Computed values

r²SCAN+U gives TbMnWO₆ (No. 4) a density ρ of 7.38 g/cm³. r2SCAN predicts that Mg3Sb2 (P-4m2) has a density ρ of 3.59 g/cm³ and a crystal binding energy relative to isolated atoms of 2.54 eV per atom. As measured, Mg3Sb2 (P-3m1) has a density of 3.99 g/cm³. r2SCAN predicts that LiMn2NI2 (I4mm) has a density ρ of 4.65 g/cm³ and a crystal binding energy relative to isolated atoms of 3.29 eV per atom. r2SCAN gives LiLuCl₂ (No. 194) (NM calculation) a density ρ of 5.48 g/cm³ and a crystal binding energy relative to isolated atoms of 3.78 eV per atom. r²SCAN+rVV10 gives InI₂Br (No. 12) a density ρ of 4.37 g/cm³, an energy above the convex hull of competing phases of 73 meV per atom and a crystal binding energy relative to isolated atoms of 2.40 eV per atom. PBE gives Mn₂Hf₂Ta₃O₁₃ (No. 12) a density ρ of 7.39 g/cm³, an energy above the convex hull of competing phases of 71 meV per atom and a crystal binding energy relative to isolated atoms of 6.96 eV per atom. r²SCAN+rVV10 predicts that Cs₆AuSbTe (No. 174) has a density ρ of 4.62 g/cm³, an energy above the convex hull of competing phases of 77 meV per atom and a crystal binding energy relative to isolated atoms of 2.20 eV per atom. r²SCAN+U predicts that Mn₂V₂O₉ (No. 71) has a density ρ of 3.89 g/cm³ and an energy above the convex hull of competing phases of 191 meV per atom. r2SCAN predicts that Na₅GaS₄ (No. 114) has a density ρ of 2.12 g/cm³, an energy above the convex hull of competing phases of 58 meV per atom and a crystal binding energy relative to isolated atoms of 3.20 eV per atom. r²SCAN+rVV10 gives Ac₂MnVO₆ (No. 148) a density ρ of 8.56 g/cm³ and a crystal binding energy relative to isolated atoms of 6.51 eV per atom. r2SCAN predicts that BaSn (No. 63) has a density ρ of 5.32 g/cm³, an energy above the convex hull of competing phases of -60 meV per atom, a crystal binding energy relative to isolated atoms of 3.50 eV per atom and a D(EF) of 0.25 per eV per atom. r2SCAN predicts that NaCuNiF6 (R3) has a density ρ of 4.04 g/cm³ and a crystal binding energy relative to isolated atoms of 3.86 eV per atom.